Simulation summary

RbLiH2Br2Cl2 in C2, no. 5, ordering with C2 symmetry, 44% of pairs unlike / vdW-DF-C09 (remark: doubtful: it includes the strain energy of another functional's geometry) / energy measured from that of the C2 ordering with an unlike-pair fraction of 67% 11.23 meV per atom